Simulation summary

| crystal | space group | method | heat of formation [eV per atom] |
|---|---|---|---|
| Co$_2$KN$_2$ | I4/mcm, no. 140 | r2SCAN+rVV10 | 0.0 |
| K2PdSe2 | Immm | r2SCAN+rVV10 | -1.1 |